Crystal  Space group  Case  Method  Remark  dNN(B–Y) at q = -1 [Å]  B displacement from the ideal lattice site, charge state -1 [Å]  dNN(B–Y) at q = -2 [Å]  B displacement from the ideal lattice site, charge state -2 [Å]  dNN(B–Y) at q = -3 [Å]  B displacement from the ideal lattice site, charge state -3 [Å]
rhombohedral YOF  R-3m  B on O's site  DD-RSH-CAM  this charge state isn't settled  2.32  0.10  2.23  0.05  2.25  0.07